HSE06 ΔSCF on r2SCAN+rVV10 geometries gives an N atom (in C11H24HfN3; bonded to 2 C and Hf, and to Hf of the surface) of reacted HfCp(NMe2)3 (turned into C11H24HfN3 (with H from the slab, on Hf and O)) on hydroxylated (001) face of monoclinic-phase HfO2 bearing 7.6 bridging OH groups per square nanometer (0.95 nm⁻² coverage) (remark: not checked against measurements; other products may be lower) a N 1s core-level shift (CLS) vs. N bonded to 2 C and Hf in gas-phase CpHf(NMe2)3, averaged over 3 such atoms of 0.59 eV.